HSE06 hybrid DFT gives Pd substitutional at the W site of freestanding single-layer 2H-WSe2 (remark: a hybrid suits the metal reservoir poorly; not checked against measurements) a formation energy when neutral (from fcc Pd and bcc W) of 3.74 eV. r2SCAN+rVV10 gives Si_BV_N centre in freestanding single-layer hexagonal BN (remark: not checked against measurements) a formation energy when neutral (from diamond-structure Si, α-B and N2 gas) of 7.48 eV.